First-principles data

With HSE06, we obtain for orthorhombic UTcC2 in Pnma a near-Fermi-level density of states (DOS, window half-width ≈ 0.4 eV) of 0.658 states/eV per atom.
Calculations on the neutral V_Se defect (site 3 of 10) in monoclinic Nb4WSe10 in Cm (45-atom cell, from the pure elements) with r²SCAN (remark: doubtful: it includes the strain energy of another functional's geometry) yield a defect formation energy of 3.65 eV.
Calculations on HgZnSTe in P-4m2 with PBEsol yield an elastic tensor component C33 of 70.91 GPa, an elastic tensor component C44 of 8.61 GPa and a VRH Poisson's ratio of 0.394.
With PBEsol, we obtain for the (0 1 0) face of monoclinic Hf2Ti3Ge4 in P21/c (3.4 Å film) a surface formation energy of 2.32 J/m^2.
With MACE-MPA-0 (machine-learned potential), we obtain for tetragonal Mn2FeCo in I4/mmm a lowest zone-center optical phonon frequency (negative if imaginary) of 138.1 1/cm.
With HSE12s, we obtain for a film, in (001) orientation, of PdIn (about 10 Å thick, with Cd for the outermost In) a calculated band gap of 0.00 eV.
Calculations on Ca4PoTe3 in Pm-3m with GAM yield a mean atomic volume of 35.2 Å³ per atom.
Calculations on orthorhombic PtAlO4 in Pmmm with BEEF-vdW yield a calculated band gap of 0.00 eV.
Calculations on the neutral V_Fe defect (next to 6 Fe, 4 Ti and 4 Zr) in tetragonal ZrTi2Fe3 in P4/mmm (54-atom cell) with r²SCAN (remark: doubtful) yield a near-Fermi-level density of states (DOS, window half-width ≈ 0.4 eV) of 0.351 states/eV per atom.
Calculations on tetragonal ordered Cd0.25Zn0.5Hg0.25Te in I-4 with HSEsol yield a mean atomic volume of 30.8 Å³ per atom.
Calculations on cubic TiCu5 in F-43m with PBEsol yield a mean atomic volume of 12.3 Å³ per atom.
Calculations on a two-dimensional (2D) nanosheet of monoclinic PtSSe in C2/m (2 layers) with rVV10 yield an electron affinity χ of 4.91 eV.
Calculations on the neutral H_i defect in rhombohedral HfTaC2 in R-3m (28-atom cell) with LDA yield a near-Fermi-level density of states (DOS, window half-width ≈ 0.4 eV) of 0.270 states/eV per atom.
Calculations on the Ga_In defect in damiaoite (PtIn2) (3.85% Ga) with HSE06 yield a near-Fermi-level density of states (DOS, window half-width ≈ 0.4 eV) of 0.328 states/eV per atom.
Calculations on orthorhombic Mn2Co2Ni2Au2N in Fmmm with LDA yield a magnetic moment of 0.94 Bohr magnetons per atom.
With HSE12s, we obtain for the Ag_W defect in δ-WN (1 in 18) (remark: doubtful: the cell isn't fully relaxed) a near-Fermi-level density of states (DOS, window half-width ≈ 0.4 eV) of 0.307 states/eV per atom.
Calculations on the N_O defect in tetragonal La2BiO2 in I4/mmm (1 in 10) with HSE06 yield a near-Fermi-level density of states (DOS, window half-width ≈ 0.4 eV) of 0.146 states/eV per atom.
With PBEsol, we obtain for the neutral Sn_Pt defect in cubic ScPtNiSn in F-43m (32-atom cell, from the pure elements) a defect formation energy of 2.42 eV.
With r²SCAN, we obtain for tetragonal LaSc5Al4 in P4/mmm a cell parameter a of 3.366 angstrom, a cell length c of 18.97 angstrom, a calculated density of 3.646 g/cc, a nearest-neighbor distance averaged over all atoms of 2.966 angstrom and a min. internuclear distance of 2.918 angstrom.
Calculations on the neutral V_N defect in tetragonal ordered Hf0.5Ti0.5N in I41/amd (32-atom cell, from the pure elements) with r²SCAN yield a defect formation energy of 3.56 eV.
With r²SCAN, we obtain for the (1 1 0) face of monoclinic Ti6C3N2 in C2/m (8.7 Å film) a calculated band gap of 0.00 eV.
With r²SCAN, we obtain for tetragonal HfNi6Sn in P4/mmm (remark: doubtful: the average over energy may be far from the value at the Fermi level itself, and can even change the other way) a near-Fermi-level density of states (DOS, window half-width ≈ 0.4 eV) of 0.563 states/eV per atom.
Calculations on monoclinic Bi2Si2O7 in C2/m with SG4 yield a conduction-band effective mass of 0.75 mₑ.
With PBEsol, we obtain for orthorhombic Ni3Ag3Au2In16 in I222 a mean atomic volume of 20.2 Å³ per atom.